DFT results

1. orthorhombic Sc2AlSi in Amm2: r2SCAN+rVV10 elongation of the crystal's equilibrium form 1.06, flatness of the equilibrium crystal shape 1.14, dominant facet family's share of the equilibrium crystal shape (ECS) area 53 %, surface energy weighted by Wulff facet area fractions 1.464 J m-2, energy of formation of a 5 nm nanocrystal -0.429 eV atom⁻¹, ECS sphericity 0.90